Computed values

silver chromium nickel selenide AgCr$_{4}$NiSe$_{8}$ (space group F$\bar{4}$3m); PET-OMat-S (machine-learned potential) (remark: without LO-TO splitting); highest-frequency Γ mode without LO–TO splitting 270 cm-1
Cd$_{3}$Mg$_{2}$S$_{3}$Se$_{2}$ (space group R3m), +3% biaxial strain in the (0001) plane, other dimensions held; HSE06 hybrid DFT (remark: without LO-TO splitting); highest-frequency Γ mode without LO–TO splitting 346 cm-1
hafnium tungsten nitride HfW$_{2}$N (space group Cmmm); HSE03 (remark: without LO-TO splitting); highest-frequency Γ mode without LO–TO splitting 604 cm-1
intermetallic La$_{4}$NiAl$_{3}$ (space group Pmm2); PET-OMat-S (machine-learned potential) (remark: without LO-TO splitting); highest-frequency Γ mode without LO–TO splitting 322 cm-1
sodium potassium iodide NaK$_{2}$I$_{3}$ (space group I4/mmm); DFT (PBEsol) (remark: without LO-TO splitting); highest-frequency Γ mode without LO–TO splitting 123 cm-1
Br$_{2}$Cl$_{2}$Cs$_{2}$Zn (space group I4/mmm); DFT (PBEsol) (remark: without LO-TO splitting); highest-frequency Γ mode without LO–TO splitting 184 cm-1
Au$_{2}$CdGeSe$_{2}$Te$_{2}$ (space group Fmm2); r2SCAN meta-GGA (remark: without LO-TO splitting); highest-frequency Γ mode without LO–TO splitting 226 cm-1
barium mercury oxide Ba$_{2}$HgO$_{3}$ (space group R$\bar{3}$m); DFT (PBEsol) (remark: without LO-TO splitting); highest-frequency Γ mode without LO–TO splitting 654 cm-1
zirconium indium selenide ZrInSe (space group P4/nmm); DFT (PBEsol) (remark: without LO-TO splitting); highest-frequency Γ mode without LO–TO splitting 221 cm-1
Cd$_{4}$SSe$_{3}$ (space group R3m), +1% biaxial strain in the (0001) plane; r2SCAN meta-GGA (remark: without LO-TO splitting); highest-frequency Γ mode without LO–TO splitting 271 cm-1
BaSr3O4 (space group Pm-3m), +2% biaxial strain in the (001) plane, other dimensions held; rigid-ion Morse (force field) (remark: without LO-TO splitting); highest-frequency Γ mode without LO–TO splitting 439 cm-1
ScPtCuIn (space group F-43m); DFT (PBEsol) (remark: without LO-TO splitting); highest-frequency Γ mode without LO–TO splitting 227 cm-1